Simulation summary

crystal & system & method & Wiberg bond index (WBI) for the Si-O bond to the departing group & central Si atomic charge (IAO) [e] & IAO-derived partial atomic charge on the O being displaced [e] \\
\hline
second intermediate in the aqueous cleavage of the Si-O bond of SiF3-OSi(OH)3 (a cluster model of SiO2) by water (helped by H3PO4) & 3 further explicit waters, etchant at 1 mol/L, associative path; at this point: adduct & ωB97M-V/SMD//B3LYP-D4 & 0.57 & 1.97 & -1.03 \\
intermediate in the aqueous cleavage of the Si-O bond of Si(NHSiH3)2(OH)-OSiH3 (a cluster model of silicon oxynitride) by OH⁻ & 3 further explicit waters, etchant at 1 mol/L, associative path; at this point: adduct & ωB97M-V/SMD//B3LYP-D4 & 0.49 & 1.76 & -1.02 \\